harmonic transition-state theory on r2SCAN+rVV10//rev-vdW-DF2 predicts that the reaction TiCpCl3* → TiCpCl2* + Cl* on Al-terminated Al3Ti(110) precovered with 7.1 CH3 per nm² (1.4 nm² cell) (remark: the same calculation in rev-vdW-DF2 missed its lab check on clean surfaces' barriers; the layer has a lower arrangement that the search missed; the saddle has no imaginary mode on a rigid slab; the program warned about an electronic state; the search may have missed a lower arrangement of the layer; the layer is metastable; may be too fast, as any rise to the separated fragments isn't counted) has a log₁₀ of the reaction probability per gas-surface collision at 300 °C, without blocking by the layer of -6.9.
harmonic transition-state theory on RPBE//rev-vdW-DF2 gives Mo(acac)3* ⟶ Mo(CH3C(O)CC(CH3)O)(acac)2* + H* over Mo(110) at a precoverage of 14.3 Zn nm⁻² (1.75 nm² cell, acac: acetylacetonate) (remark: may be too fast, as any rise to the separated fragments isn't counted) a log10 of the reactive sticking coefficient at 300 °C of -41.0.
harmonic transition-state theory on optB88-vdW//rev-vdW-DF2 gives the reaction AlH3(N(CH3)3)* → AlH3* + N(CH3)3* on Al/Sc-terminated Al3Sc(111) precovered with 2.5 (MeCp) per nm² (2.03 nm² cell) (remark: the same calculation in rev-vdW-DF2 missed its lab check on clean surfaces' barriers; the surface itself rearranges; the layer rearranges into a higher form than its reference, and a lower one may exist; may include a further rebuilding of the surface; may be too fast, as any rise to the separated fragments isn't counted) a log₁₀ of the reaction probability per gas-surface collision at 300 °C, without blocking by the layer of -1.1.
harmonic transition-state theory on RPBE//rev-vdW-DF2 gives the reaction Ir(C2H4)2(acac)* → Ir(C2H4)(acac)* + C2H4* on Ir(211) precovered with 2.2 B per nm² (1.82 nm² cell, acac: acetylacetonate) (remark: DFT didn't follow the whole path; may be too fast, as any rise to the separated fragments isn't counted) a log10 of the reactive sticking coefficient at 300 °C of -4.3.